{"compound": "bare tetragonal SrTiO3(001), TiO2-ended", "system": "ordered monolayer of the thiol C6H6S (R-SH → RS* + H*, R = phenyl, H* on a surface anion), 2.2 molecules per nm², 2 per cell", "method": "r2SCAN+rVV10 on rev-vdW-DF2 geometries", "remark": "this kind of calculation missed its lab check; such changes were mostly too negative", "work function shift relative to the uncoated surface, from the vacuum potential step in the absence of band bending [eV]": 0.51}
{"compound": "hydroxylated monoclinic ZrO2(-111), with 4.5 bridging OH per nm²", "system": "ordered monolayer of the aminosilane C22H49NSi (O-H* + R-SiMe2(NMe2) → O-SiMe2R* + HNMe2, R = octadecyl), 2.25 molecules per nm², 1 per cell", "method": "rev-vdW-DF2", "remark": "this kind of calculation missed its lab check; such changes were mostly too negative; includes a rearrangement of the surface", "work function shift relative to the uncoated surface, from the vacuum potential step in the absence of band bending [eV]": 0.12}
{"compound": "bare Al(111)", "system": "ordered monolayer of the phosphonic acid C6H6F9O3P (R-PO(OH)2 → RPO3H* + ½ H2, R = 1H,1H,2H,2H-perfluorohexyl), 3.63 molecules per nm², 1 per cell", "method": "rev-vdW-DF2", "remark": "this kind of calculation missed its lab check; such changes were mostly too negative; a thicker slab binds a little more weakly", "work function change upon coating [eV]": -0.05}
{"compound": "bare Ag(111)", "system": "ordered monolayer of the phosphonic acid C10H6F17O3P (R-PO(OH)2 → RPO3* + H2, R = 1H,1H,2H,2H-perfluorodecyl), 2.32 molecules per nm², 1 per cell", "method": "rev-vdW-DF2", "remark": "this kind of calculation missed its lab check; such changes were mostly too negative", "work function change upon coating [eV]": 1.78}
{"compound": "bare Au(111)", "system": "ordered monolayer of the carboxylic acid C11H5F17O2 (R-COOH → RCOO* + ½ H2, R = 1H,1H,2H,2H-perfluorodecyl), 2.75 molecules per nm², 1 per cell", "method": "BEEF-vdW on rev-vdW-DF2 geometries", "remark": "this kind of calculation missed its lab check; such changes were mostly too negative; without the herringbone reconstruction", "work function change upon coating [eV]": 0.42}
{"compound": "pristine Cu(100)", "system": "ordered monolayer of the phosphonic acid C6H2F5O3P (R-PO(OH)2 → RPO3H* + ½ H2, R = pentafluorophenyl), 3.94 molecules per nm², 2 per cell", "method": "r2SCAN+rVV10 on rev-vdW-DF2 geometries", "remark": "this kind of calculation missed its lab check; such changes were mostly too negative", "work function change upon coating [eV]": -0.15}
{"compound": "hydroxylated (0001) surface of α-Al₂O₃ with a bridging OH coverage of 15.3 per nm²", "system": "ordered monolayer of the aminosilane C15H36N2Si (O-H* + R-SiMe2(NMe2) → O-SiMe2R* + HNMe2, R = 11-aminoundecyl), 2.04 molecules per nm², 2 per cell", "method": "optB88-vdW on rev-vdW-DF2 geometries", "remark": "this kind of calculation missed its lab check; such changes were mostly too negative", "work function shift relative to the uncoated surface, from the vacuum potential step in the absence of band bending [eV]": 0.09}
{"compound": "β-Si₃N₄(0001) substrate with 6.0 OH sites/nm² and 6.0 NH sites/nm²", "system": "ordered monolayer of the silanetriol C7H10O3Si (O-H* + R-Si(OH)3 → O-Si(OH)2R* + H2O, R = benzyl), 4 molecules per nm², 2 per cell", "method": "BEEF-vdW on rev-vdW-DF2 geometries", "remark": "this kind of calculation missed its lab check; such changes were mostly too negative; the silanes aren't cross-linked", "work function shift relative to the uncoated surface, from the vacuum potential step in the absence of band bending [eV]": -1.16}
{"compound": "bare rutile TiO2(110)", "system": "ordered monolayer of the thiol C6HF5S (R-SH → RS* + H*, R = pentafluorophenyl, H* on a surface anion), 2.09 molecules per nm², 2 per cell", "method": "optB88-vdW on rev-vdW-DF2 geometries", "remark": "this kind of calculation missed its lab check; sensitive to the slab's thickness; such changes were mostly too negative", "work function shift relative to the uncoated surface, from the vacuum potential step in the absence of band bending [eV]": 0.01}
{"compound": "pristine W(110)", "system": "ordered monolayer of the phosphonic acid C11H26NO3P (R-PO(OH)2 → RPO3H* + ½ H2, R = 11-aminoundecyl), 4.04 molecules per nm², 2 per cell", "method": "optB88-vdW on rev-vdW-DF2 geometries", "remark": "this kind of calculation missed its lab check; such changes were mostly too negative; noisy by about 0.05 eV; its size may be too small, as electrons can leak through the layer", "work function change upon coating [eV]": -3.55}
{"compound": "pristine Rh(111)", "system": "ordered monolayer of the carboxylic acid C12H25NO2 (R-COOH → RCOO* + ½ H2, R = 11-aminoundecyl), 4.6 molecules per nm², 2 per cell", "method": "r2SCAN+rVV10 on rev-vdW-DF2 geometries", "remark": "this kind of calculation missed its lab check; such changes were mostly too negative", "work function change upon coating [eV]": -2.27}
{"compound": "pristine Ta(110)", "system": "ordered monolayer of the phosphonic acid C6H2F5O3P (R-PO(OH)2 → RPO3H* + ½ H2, R = pentafluorophenyl), 3.72 molecules per nm², 2 per cell", "method": "rev-vdW-DF2", "remark": "this kind of calculation missed its lab check; such changes were mostly too negative", "work function change upon coating [eV]": -0.99}
{"compound": "uncoated NiAl(110) substrate", "system": "ordered monolayer of the thiol C18H38S (R-SH → RS* + ½ H2, R = octadecyl), 4.33 molecules per nm², 1 per cell", "method": "optB88-vdW on rev-vdW-DF2 geometries", "remark": "this kind of calculation missed its lab check; such changes were mostly too negative; noisy by about 0.05 eV", "work function change upon coating [eV]": -1.62}
{"compound": "bare Ni(111)", "system": "ordered monolayer of the carboxylic acid C13H23F3O2 (R-COOH → RCOO* + ½ H2, R = 12,12,12-trifluorododecyl), 4.81 molecules per nm², 1 per cell", "method": "BEEF-vdW on rev-vdW-DF2 geometries", "remark": "this kind of calculation missed its lab check; such changes were mostly too negative", "work function change upon coating [eV]": 0.24}
{"compound": "uncoated GaN(10-10) substrate", "system": "ordered monolayer of the phosphonic acid C12H24F3O3P (R-PO(OH)2 → RPO3H* + H*, R = 12,12,12-trifluorododecyl, H* on a surface anion), 4.06 molecules per nm², 2 per cell", "method": "optB88-vdW on rev-vdW-DF2 geometries", "remark": "this kind of calculation missed its lab check; such changes were mostly too negative; protons moved, so the layer isn't quite the equation's product", "work function shift relative to the uncoated surface, from the vacuum potential step in the absence of band bending [eV]": 2.09}
{"compound": "uncoated RuO₂(110) substrate", "system": "ordered monolayer of the alcohol C4H10O (R-OH → RO* + H*, R = butyl, H* on a surface anion), 3.4 molecules per nm², 2 per cell", "method": "rev-vdW-DF2", "remark": "this kind of calculation missed its lab check; r2SCAN+rVV10's magnetism here may be an artefact; such changes were mostly too negative; without spin, though the layer may be magnetic", "work function change upon coating [eV]": -0.62}
{"compound": "uncoated rutile-phase SnO₂(110)", "system": "ordered monolayer of the phosphonic acid C11H23O3P (R-PO(OH)2 → RPO3H* + H*, R = undec-10-enyl, H* on a surface anion), 3.11 molecules per nm², 2 per cell", "method": "r2SCAN+rVV10 on rev-vdW-DF2 geometries", "remark": "this kind of calculation missed its lab check; sensitive to the slab's thickness; such changes were mostly too negative; a proton has passed between the heads, so the equation gives their average form", "work function shift relative to the uncoated surface, from the vacuum potential step in the absence of band bending [eV]": -1.21}
{"compound": "uncoated AlN(10-10) substrate", "system": "ordered monolayer of the carboxylic acid C7H6O2 (R-COOH → RCOO* + H*, R = phenyl, H* on a surface anion), 4.32 molecules per nm², 2 per cell", "method": "rev-vdW-DF2", "remark": "this kind of calculation missed its lab check; such changes were mostly too negative", "work function shift relative to the uncoated surface, from the vacuum potential step in the absence of band bending [eV]": -1.30}
{"compound": "uncoated rutile-phase GeO₂(110)", "system": "ordered monolayer of the thiol C6H6S (R-SH → RS* + H*, R = phenyl, H* on a surface anion), 4.2 molecules per nm², 3 per cell", "method": "rev-vdW-DF2", "remark": "this kind of calculation missed its lab check; sensitive to the slab's thickness; such changes were mostly too negative; not every molecule is bonded to the surface; protons moved, so the layer isn't quite the equation's product", "work function shift relative to the uncoated surface, from the vacuum potential step in the absence of band bending [eV]": -1.49}
{"compound": "pristine Ir(111)", "system": "ordered monolayer of the amine C8H19N (R-NH2 → RNH2*, R = octyl), 5.24 molecules per nm², 1 per cell", "method": "r2SCAN+rVV10 on rev-vdW-DF2 geometries", "remark": "this kind of calculation missed its lab check; such changes were mostly too negative", "work function change upon coating [eV]": -3.72}
{"compound": "unpassivated θ-TaN(0001), Ta-terminated", "system": "ordered monolayer of the amine C8H19N (R-NH2 → RNH2*, R = octyl), 5.38 molecules per nm², 2 per cell", "method": "optB88-vdW on rev-vdW-DF2 geometries", "remark": "this kind of calculation missed its lab check; such changes were mostly too negative; noisy by about 0.05 eV", "work function change upon coating [eV]": -3.15}
{"compound": "bare RuAl(110)", "system": "ordered monolayer of the thiol C6HF5S (R-SH → RS* + ½ H2, R = pentafluorophenyl), 2.66 molecules per nm², 1 per cell", "method": "optB88-vdW on rev-vdW-DF2 geometries", "remark": "this kind of calculation missed its lab check; r2SCAN+rVV10's magnetism here may be an artefact; such changes were mostly too negative; noisy by about 0.05 eV; a packing with broken molecules is lower, so the layer may not last", "work function change upon coating [eV]": 0.26}
{"compound": "bare CoSi2(111), ending in a Si-Co-Si trilayer", "system": "ordered monolayer of the amine C12H27N (R-NH2 → RNH2*, R = dodecyl), 5.47 molecules per nm², 2 per cell", "method": "BEEF-vdW on rev-vdW-DF2 geometries", "remark": "this kind of calculation missed its lab check; such changes were mostly too negative; not every molecule is bonded to the surface", "work function change upon coating [eV]": -2.70}
{"compound": "uncoated MgO(100) substrate", "system": "ordered monolayer of the sulfonic acid C6H6O3S (R-SO3H → RSO3* + H*, R = phenyl, H* on a surface anion), 3.25 molecules per nm², 2 per cell", "method": "rev-vdW-DF2", "remark": "this kind of calculation missed its lab check; such changes were mostly too negative", "work function shift relative to the uncoated surface, from the vacuum potential step in the absence of band bending [eV]": -0.52}